First-principles data

| Crystal | Case | Method | Remark | Mean energy of the lowest majority-spin Nb d level in the conduction band (above the valence band edge) [eV] | Bottom of the lowest majority-spin Nb d level in the conduction band (above the valence band edge) [eV] | Top of the lowest majority-spin Nb d level in the conduction band (above the valence band edge) [eV] | Filling of the lowest majority-spin Nb d level in the conduction band [%] | Share on Nb of the lowest majority-spin Nb d level in the conduction band [%] |
|---|---|---|---|---|---|---|---|---|
| rutile GeO2 (P42/mnm) with Nb on 4.17% of the Ge sites (1.5×10²¹ cm⁻³) | periodic array of neutral dopants, at the undoped r2SCAN lattice, no spin-orbit coupling | DFT-r2SCAN | not checked against measurements | 3.85 | 3.79 | 3.93 | 0.0 | 68 |